Within DFT-HSE06, GeSi₃O₈ (No. 5) (using the SnSi₃O₈ cell parameters) is found to have a calculated band gap of 6.5 eV.
R8 Ge (R-3) (-0.75% biaxial strain in the (11-20) plane) was studied in DFT-PBEsol, where its density of states within about 0.2 eV of the Fermi level equals 0.132 states/eV per atom, its energy relative to the unstrained cell equals 0.988 meV/atom and its mean in-plane stress, positive in tension equals -0.995 GPa.
Within PBE0, CaTiO₃ (No. 221) (using the CaSnO₃ cell parameters) is found to have a calculated band gap of 3.8 eV. Experimentally, unstrained CaTiO3 (Pnma) has a band gap of 3.5 eV (powder).
CdHgZn₂S₄ (No. 156) ((0001) in-plane biaxial strain of -3%) was studied in DFT-PBE, where its hole mass (harmonic mean over directions) equals 0.304 m_e, its energy relative to the unstrained cell equals 14.21 meV/atom and its mean in-plane stress, positive in tension equals -3.229 GPa.
MoSSe (No. 164) (uniaxial strain ε = +4.5% along [0001]) was studied in PBE+D3(BJ), where its lattice constant a equals 3.207 Å, its lattice constant c equals 12.97 Å, its density equals 5.950 g/cm³, its mean distance to the nearest neighbour equals 2.447 Å, its shortest distance from Mo to its first shell of neighbours equals 2.407 Å and its longest distance from Mo to its first shell of neighbours equals 2.526 Å.
PtNiAl (No. 156) was studied in PET-OMat-S (machine-learned potential), where its volume equals 14 Å³ per atom.
CaF2-type CoSi₂ was studied in DFT-PBE, where its elastic constant C44 equals 86.42 GPa. In experiments on it, the C44 is 84 GPa (single crystal, 298 K, ultrasonic).
CaMg₂Sb₂ (No. 164) was studied in DFT-PBEsol, where its lowest optical phonon at the zone centre (negative if imaginary) equals 77.59 cm⁻¹, its mean electronic relative permittivity equals 10.74 and its long-wavelength refractive index (mean over directions) equals 3.277.